Crystal	System	Theory	Remark	Result
amorphous Al₂O₃ surface bearing 7.2 OH groups per nm²	reaction O-H* + MoCl5 → O-MoCl4* + HCl at a full inhibitor layer of phenylphosphonic acid (bound by PhPO3H2 + OH* → PC6H6O3* + H2O; 3.6 per nm²), slab cell with a surface area of 1.11 nm²	r²SCAN+rVV10	one patch of a glass that a learned potential made; the slab has a lower form	reacting H-Cl distance at the transition state 1.77 Å; reacting Mo-O distance at the transition state 2.75 Å; reacting O-H distance at the transition state 1.03 Å; reacting Mo-Cl distance at the transition state 3.20 Å
bare Cu(111)	reaction [C3H2N2]H* + HfCl4 → [C3H2N2]HfCl3* + HCl at a full inhibitor layer of imidazole (bound by imidazole → C3H3N2* + ½ H2; 6.1 per nm²), 1.48 nm² cell	r²SCAN+rVV10	-	reacting H-Cl distance at the transition state 1.32 Å; reacting Hf-N distance at the transition state 2.26 Å; reacting N-H distance at the transition state 2.01 Å; reacting Hf-Cl distance at the transition state 2.77 Å
amorphous HfO₂ surface bearing 6.7 OH groups per nm²	reaction O-H* + HfCpCl3 → O-Hf(C5H5)Cl2* + HCl (HfCpCl3 = trichloro(cyclopentadienyl)hafnium) at a full inhibitor layer of acetylacetone (enol) (bound by Hacac + OH* → C5H7O2* + H2O; 3.3 per nm²), slab cell with a surface area of 1.19 nm²	r²SCAN+rVV10	a surface atom is drawn up, over an unknown barrier; an unconfirmed saddle; one patch of a glass that a learned potential made	reacting H-Cl distance at the transition state 1.30 Å; reacting Hf-O distance at the transition state 1.90 Å; reacting O-H distance at the transition state 2.25 Å; reacting Hf-Cl distance at the transition state 4.04 Å
bare cubic-phase TaN(100) with a distortion	reaction [C4H9O3P]H* + MoCl5 → [C4H9O3P]MoCl4* + HCl at a full inhibitor layer of butylphosphonic acid (bound by BuPO3H2 → PC4H10O3* + ½ H2; 5.2 per nm²), slab cell with a surface area of 1.54 nm²	r²SCAN+rVV10	the ideal slab's distortion is peculiar to this cell	reacting H-Cl distance at the transition state 1.32 Å; reacting Mo-O distance at the transition state 2.72 Å; reacting O-H distance at the transition state 2.71 Å; reacting Mo-Cl distance at the transition state 2.55 Å
bare Mo(110)	reaction [C4H11O3Si]H* + MoCl5 → [C4H11O3Si]MoCl4* + HCl at a full inhibitor layer of butyltrihydroxysilane (bound by Si(nBu)(OH)3 → SiC4H11O3* + ½ H2; 5.2 per nm²), 1.54 nm² cell	r²SCAN+rVV10	an unconfirmed saddle; the reference layer relaxed to a lower form	reacting H-Cl distance at the transition state 1.31 Å; reacting Mo-O distance at the transition state 1.94 Å; reacting O-H distance at the transition state 1.96 Å; reacting Mo-Cl distance at the transition state 4.03 Å
amorphous SiO₂ surface bearing 4.1 OH groups per nm²	reaction O-H* + HfCl4 → O-HfCl3* + HCl at a full inhibitor layer of (dimethylamino)dimethyl(octyl)silane (bound by SiMe2(nOct)(NMe2) + H* → SiC10H23* + C2H7N; 2.8 per nm²), slab cell with a surface area of 1.45 nm²	r²SCAN+rVV10	one patch of a glass that a learned potential made; the slab has a lower form	reacting H-Cl distance at the transition state 1.35 Å; reacting Hf-O distance at the transition state 2.07 Å; reacting O-H distance at the transition state 1.60 Å; reacting Hf-Cl distance at the transition state 2.62 Å
clean (110) surface of tungsten	reaction [C6H5O3P]H* + HfCl4 → [C6H5O3P]HfCl3* + HCl at a full inhibitor layer of phenylphosphonic acid (bound by PhPO3H2 → PC6H6O3* + ½ H2; 2.0 per nm²), slab cell with a surface area of 1.48 nm²	r²SCAN+rVV10	-	reacting H-Cl distance at the transition state 1.42 Å; reacting Hf-O distance at the transition state 2.13 Å; reacting O-H distance at the transition state 1.45 Å; reacting Hf-Cl distance at the transition state 2.81 Å
OH/H-terminated Si(100)-(2×1) (one of each per dimer, all OH on the same side of the dimer row)	reaction O-H* + MoCl5 → O-MoCl4* + HCl at a full inhibitor layer of (dimethylamino)trimethylsilane (bound by SiMe3(NMe2) + H* → SiC3H9* + C2H7N; 3.4 per nm²), less one molecule per cell,, slab cell with a surface area of 1.18 nm²	r²SCAN+rVV10	its electronic state is in doubt	reacting H-Cl distance at the transition state 1.38 Å; reacting Mo-O distance at the transition state 2.07 Å; reacting O-H distance at the transition state 1.48 Å; reacting Mo-Cl distance at the transition state 2.84 Å